DFT results

compound  space group  method  average volume per atom [Å^3/atom]
VZn$_2$CdGa$_3$  C2/m  HSEsol  16.3